Computed values

Compound & Symmetry & Functional & Remark & Result \\
\hline
FMoNaO$_4$P & C2/c & r²SCAN & - & largest local moment 1.66 Bohr magnetons; magnetisation μ$_{0M}$ 0.00 T; energy gain of the FM state over the most stable alternative spin configuration -12.6 meV per magnetic atom \\
NiO$_4$Sc$_2$ & Fd$\bar{3}$m & r²SCAN+U & - & largest local moment 1.72 Bohr magnetons; magnetisation μ$_{0M}$ 0.00 T; energy gain of the FM state over the most stable alternative spin configuration -1 meV per magnetic atom \\
Ru$_2$SiTi$_2$ & C2/m & r²SCAN & the magnetic order is undecided & largest local moment 0.22 Bohr magnetons; magnetisation μ$_{0M}$ 0.00 T; magnitude of the spin polarisation of the Fermi-level density of states 0.00 %; energy gain of the FM state over the most stable alternative spin configuration -2 meV per magnetic atom \\
NiPd$_3$ & P6$_3$/mmc & r²SCAN & - & largest local moment 1.24 Bohr magnetons; magnetisation μ$_{0M}$ 0.43 T; magnitude of the spin polarisation of the Fermi-level density of states 71 %; energy gain of the FM state over the most stable alternative spin configuration 43 meV per magnetic atom \\